## TiMo3CN(100) surface [Imm2], 6.4 Å film
GGA-PBE results
DOS near E_F (about ±0.2 eV): 0.915 states/eV per atom

## Li3Ga2AlS5O [Cm]
GGA-PBEsol results
remark: doubtful
hole conductivity effective mass (directional harmonic mean): 0.529 m_0

## Y3Sc2InN6 [Cm]
TPSS results
electron effective mass m*: 0.24 m_0

## MgCoO2 [Pmn21], (100) surface, 8.2 Å film
GGA-PBE results
remark: not the ground state
mean nearest-neighbor separation: 1.913 Å
film thickness t from the outermost nuclear positions: 6.512 Å
minimum interatomic distance: 1.849 Å